Simulation summary

With r2SCAN meta-GGA, we obtain for vacancy-mediated Ga diffusion in RhSi (space group Pnma) (Si sublattice, paired with V_Si, lattice parameters b < a < c) a Bader charge of Ga (in the lowest state) of 0.56 e, a magnetic moment of Ga (in the lowest state) of 0 μB, a relaxation volume (in the lowest state) of -1.4 Å³, a shortest Ga-Rh distance (in the lowest state) of 2.48 Å and a shortest Ga-Si distance (in the lowest state) of 2.62 Å.